r2SCAN run on Sn2GeSi (P21/m, No. 11), (0 1 0) facet, 6.4 Å film, hydrogen-capped finished: surface energy relative to the bulk and H2 molecules = 0.353 J/m²
r2SCAN run on Ta5Ti3C8 (R3m, No. 160), Si replacing C (site 8 of 8), 4.17% Si finished: lattice constant a = 3.147 Å, lattice constant c = 61.61 Å, mean distance from the doped site to its 6 nearest neighbours = 2.421 Å, change in volume per atom = 2.183 %
SCAN+rVV10 run on Al4PAs3 (P3m1, No. 156), (11-20) facet, 6.0 Å film finished: ionization energy = 5.79 eV
HSE06 run on In2Ga3P3As2 (R3m, No. 160) finished: computed widest gap near the Fermi level = 0.975 eV, computed gap between filled and empty levels = 0.975 eV
HSE12 run on NaHgSe (C2/m), (010) surface, 8.0 Å film finished: electron affinity = 2.65 eV
MVS run on Ni3In (Pm-3m) finished: density of states within about 0.4 eV of the Fermi level = 0.910 states/eV per atom, spin polarisation near the Fermi level = -65.09 %, largest spin moment on one atom = 0.330 μB
LDA run on PbCd5Se6 (R3, No. 146), neutral Se interstitial, 24-atom cell, from the pure elements (remark: doubtful: it includes the strain energy of another functional's geometry) finished: formation energy = 0.72 eV
r2SCAN+SOC run on ZrNb3Ta2Au4 (Amm2) (remark: doubtful: it includes the strain energy of another functional's geometry) finished: energy of mixing from Nb2TaAu2 and Zr2TaAu2 in the I4/mmm structure = -0.430 meV/atom